Formula, Symmetry, Case, Functional, Remark, Result
LuB2C, Pbam, "structure optimized with r2SCAN, axes chosen so that b > a > c", LAK, -, "product ρλ of resistivity and mean free path (constant mean free path, along a) 20.5 ×10⁻¹⁶ Ω m²; product ρλ of resistivity and mean free path (constant mean free path, along b) 28.2 ×10⁻¹⁶ Ω m²; product ρλ of resistivity and mean free path (constant mean free path, along c) 12.9 ×10⁻¹⁶ Ω m²; product ρλ of resistivity and mean free path (constant mean free path, from the conductivity's mean over directions) 18.6 ×10⁻¹⁶ Ω m²"
amorphous oxide with a metal composition of In:Ga:Zn = 5:1:3, -, "O atom (bonded to 2 In, 1 Ga and 1 Zn; 3.37 Å from the defect) at interstitial H (charge -1; as H on metal; nearest metals In at 2.0 Å, In at 2.1 Å, In at 2.3 Å, Zn at 2.8 Å and Ga at 3.4 Å)", LAK on r²SCAN geometries, such values missed their lab check; a learned potential made the glass; usually not the lowest form at this charge, quadrupole coupling C_Q of ¹⁷O 2.84 MHz
a-Si3N4 surface bearing 4.3 NH2 groups and 4.3 NH groups per nm², -, "reaction [C2H3O2]* + Mo(cht)(CO)3 → [C2H3O2]Mo(cht)(CO)2* + CO (Mo(cht)(CO)3 = tricarbonyl(cycloheptatriene)molybdenum) at a full inhibitor layer of acetic acid (bound by AcOH + NH2* → C2H3O2* + NH3; 4.3 per nm²), less one molecule per cell,, surface cell area 1.16 nm², p = 10 Pa", transition-state theory on rev-vdW-DF2//r²SCAN+rVV10, not checked against measurements; an unconfirmed saddle; its edge-sharing tetrahedra may be unusually reactive; one patch of a glass that a learned potential made; the separated products may be too high; the slab has a lower form; with estimated vibrations, "log10 of the net rate per site in s⁻¹, ignoring competing reactions (150 °C) -13.1; log10 of the net rate per site in s⁻¹, ignoring competing reactions (250 °C) -10.9; log10 of the net rate per site in s⁻¹, ignoring competing reactions (350 °C) -9.3"
amorphous indium gallium oxide with an atomic In:Ga ratio of 2:1, -, "O atom (bonded to 1 In and 2 Ga; 3.76 Å from the defect) at interstitial H (charge -1; as a hydroxyl; nearest metals Ga at 2.4 Å, In at 2.6 Å, In at 2.6 Å, Ga at 2.8 Å and In at 2.9 Å)", DFT-r2SCAN, "not checked against measurements; a learned potential made the glass; metals trap two of the electrons, and in HSE06 such forms are almost never as stable as charge +1; without the cell's charged background, about 0.2 eV higher per unit of positive charge; with the core hole its sign may differ", initial-state O 1s binding-energy shift (relative to its element's mean in the defect-free film) 0.21 eV; initial-state O 1s binding-energy shift (relative to the same atom without the defect) 0.42 eV
AlF3 adsorbed on Al/Ni-terminated NiAl(110), -, -, rev-vdW-DF2, this method missed its lab check, "adsorption energy (negative if bound) -1.89 eV; formation energy (against Al(s), HF(g) and H2(g)) -5.62 eV"
the gas-phase dissociation GaCl(OMe)⁺ → Ga(OMe) + Cl⁺, -, -, ωB97M-V//ωB97X-D3(BJ), not checked against measurements, dissociation energy at 0 K 7.29 eV
wurtzite aluminium nitride, P6_3mc, "nitrogen on the aluminum site, spin-polarized, total moment 0 μB at charge state 0 and 1 μB at charge state -1, not the lowest-energy structure but a metastable one at charge state 0", HISS, -, mass-weighted displacement ΔQ between the charge states (0/-1) 1.96 amu^½ Å; largest displacement of an atom between the charge states (0/-1) 0.24 Å
"atomic H adsorbed on Ge(111), with one Cl on each top Ge atom", -, "coverage 0.80 per nm², reacted: HCl (with Cl from the surface, unbound)", HSE06-D3//r²SCAN+rVV10, not checked against measurements; other products may be lower, reactive adsorption energy from the gas (negative if exothermic) -1.18 eV
reaction SnCl3(g) + e⁻ → SnCl2⁺(g) + Cl(g) + 2e⁻, -, -, r²SCAN-D4//ωB97X-D3(BJ), not checked against measurements, thermochemical threshold energy at 0 K 11.83 eV
"Ti-substituted HfO2 (monoclinic, P21/c) with a Ti cation fraction of 6.25%", -, "ε_xx = ε_yy = -2% referred to the polar phase's (001) plane, this phase's own lowest-energy orientation, one SQS realization, Hf30Ti2O64", DFT-r2SCAN, not checked against measurements, energy relative to the polar Pca21 film -57.1 meV per formula unit
individual H atom on the (111) surface of Rh, -, -, transition-state theory on r²SCAN+rVV10 with PBEsol's prefactor, "this method missed its lab check on barriers; the slab's magnetism may be an artefact; only a scale, as the barrier is under 3 kT", rate per path of hopping in the easiest direction (250 °C) 1.2e+12 s⁻¹; rate per path of hopping in the easiest direction (400 °C) 2.1e+12 s⁻¹
a shorted capacitor of polar (Pca21) HfO2 (001) between Mo(110) electrodes, -, "4 cation planes thick, bcc Mo strained to fit the film, abrupt single-domain model, polarization counted from cubic fluorite", r²SCAN+rVV10, not checked against measurements, lower principal strain of the electrode to fit the film (positive if tensile) 0.3 %; higher principal strain of the electrode to fit the film (positive if tensile) 2.1 %